DFT results

Within HSE06 hybrid DFT, an O vacancy near the interface of SiO2 on the polar faces of 4H-SiC (2.6 Å into the amorphous SiO2 from interface 1, the Si face, (0001), of 4H-SiC against SiO2, at a site bonded to 2 Si) (remark: one site in one model; a metastable level; the carrier is trapped on other atoms nearby; not converged with the cell's size; this method missed its lab check) is found to have a transition level above valence band of 4H-SiC (+2/+1) of 1.13 eV, a transition level below conduction band of 4H-SiC (+2/+1) of 2.00 eV, a transition level above valence band of amorphous SiO2 (+2/+1) of 3.42 eV and a transition level below conduction band of amorphous SiO2 (+2/+1) of 4.06 eV.